r²SCAN+rVV10 with HSE06 band edges run on Ag(110)/Bi2In4S9(101) stack, coincidence cell 4 (remark: this method failed a lab check: a barrier's change between two metals on one substrate) finished: electron barrier = 0.434 eV, hole barrier = 1.87 eV
r²SCAN+rVV10 with HSE06 band edges run on rock-salt NbN(100)/LaAsTe(001) stack (remark: this method failed a lab check: a barrier's change between two metals on one substrate) finished: electron barrier = 0.101 eV, hole barrier = 0.354 eV